formula & symmetry & system & functional & calculated energy gap between occupied and unoccupied states [eV] \\
\hline
HfPtSi & Pnma, No. 62 & Bi$_\text{Hf}$ defect, site fraction 1/8 & r2SCAN+D3(BJ) & 0.000 \\